- Sb2TeSe2 in C2/m, (40-1) surface: r²SCAN+rVV10 (remark: perhaps lowered by a distortion) γ_surf 0.29 J m-2